Simulation summary

Compound  Symmetry  Theory  Bulk modulus [GPa]
Ga₂Co  Fddd  MACE-MPA-0 (machine-learned potential)  108
B2 IrAl  Pm-3m  PET-OMat-S (machine-learned potential)  229